First-principles data

Compound & Space group & Case & Method & Volume [Å^3/atom] \\
\hline
In3Ag5Cu2 & Pm & - & GGA-PBE & 19 \\
TiHfPb2O6 & P4/mmm & - & LDA & 13 \\
TiZr2Ba3O9 & P4/mmm & uniaxially strained by +0.5% along [110] & MACE-MPA-0 (machine-learned potential) & 15 \\
AlSc2Y2N5 & Cm & - & PET-MAD-S 1.6+D3(BJ) (machine-learned potential) & 12 \\
ScAgCaN2 & R3m & - & GGA-PBEsol & 15 \\
CuPt-ordered InGaP2 & R3m & - & r²SCAN & 23 \\
Cd2SnGeAs4 & I-4 & - & GGA-PBEsol & 27 \\
Sn2KNF2 & P-6m2 & at a pressure of 2 GPa & PET-OMat-S (machine-learned potential) & 17 \\